Within r2SCAN+rVV10, RbCuScBr6 in P1 is found to have an effective mass of electrons of 29.00 m_0. Within r2SCAN+rVV10, Bi₄As₂S₃ in P-3m1 is found to have an effective mass of electrons of 0.14 m_0. Within r2SCAN+rVV10, Tl₂ZrI₅Cl in I4mm is found to have an effective mass of electrons of 1.10 m_0. Within r2SCAN+rVV10, antifluorite rubidium oxide in Fm-3m is found to have an effective mass of electrons of 0.37 m_0.